Computed values

PBEsol+D3(BJ) predicts that the (010) surface of Si2N2O [Cmc21] (5.5 Å film) (remark: doubtful: it includes the strain energy of another functional's geometry) has a surface energy of 2.54 J/m2.

When Co (Fm-3m) is measured, the mean surface energy is 2.282 J/m² (high temperature, near melting point). MEAM (force field) predicts that beta-cobalt(1 1 1) (12.0 Å thick layer) has a surface energy of 1.92 J/m2.